{"compound": "(001) facet of monoclinic-phase HfO2, fluorinated to 7.6 bridging F per nm²", "system": "surface Hf atom (bonded to 4 O and 2 F, and to O of the adsorbate; 1.1 Å below the adsorbate-free surface's top heavy atom) beside adsorbed atomic O, coverage 0.95 per nm²", "method": "r²SCAN+rVV10", "remark": "one of several forms of this termination; the surface is metastable, as it has a lower form", "smallest bonded Hf–O distance [Å]": 2.03, "d_max(Hf–O) [Å]": 2.16, "smallest bonded Hf–F distance [Å]": 2.07, "d_max(Hf–F) [Å]": 2.08, "bond length between surface Hf and adsorbate O [Å]": 2.24}